Simulation summary

Task: estimate the r2SCAN result for Au₃Ge₂Si₃P₆ (I4̄3m, no. 217).
Answer: formation energy from the elements -0.15 eV atom⁻¹

Q: What does r2SCAN+U give for FeSnO₃F (Amm2, no. 38)?
A: The formation energy from the elements is -2.01 eV atom⁻¹.

Q: What does r2SCAN give for Zr6InSb (Pm-3)?
A: The formation energy from the elements is -0.38 eV atom⁻¹.

Q: What does r2SCAN give for TiTaVO6 (P42nm)?
A: The formation energy from the elements is -3.08 eV atom⁻¹.

Task: estimate the r2SCAN result for Hf₃Al₃C (Fd3̄m, no. 227).
Answer: formation energy from the elements -0.59 eV atom⁻¹

Q: What does HSE06 give for wolframite-type GaNbO₄?
A: The formation energy from the elements is -2.41 eV atom⁻¹.

Task: estimate the optB86b-vdW result for Ru₂Te₂SeS (P2₁, no. 4).
Answer: formation energy from the elements -0.37 eV atom⁻¹

Task: estimate the r2SCAN result for Ca₂PO₃N (P2₁2₁2₁, no. 19) (no spin).
Answer: formation energy from the elements -2.65 eV atom⁻¹